1. Ti3GaC (No. 127): MACE-MPA-0 (machine-learned potential) volume 14 Å³ per atom
2. TiTa2Ge2 (No. 127): r²SCAN volume 16 Å³ per atom
3. TaVN (P3m1): r²SCAN volume 12 Å³ per atom
4. BaS2O (No. 41): HSE06 volume 27 Å³ per atom